Calculated properties

crystal & space group & theory & computed excess of the optical onset over the energy gap [eV] & direct-transition absorption onset at α = 10 × 10⁴ cm⁻¹ [eV] & linear absorption coefficient (direct transitions, 589 nm) [per μm] & ideal solar cell efficiency for a 0.5 μm thick absorber with direct absorption only [%] \\
\hline
WMoTeSe3 & P3m1 & r2SCAN+rVV10 shifted to the HSE06 gap & 0.62 & 1.82 & 21 & 16.3 \\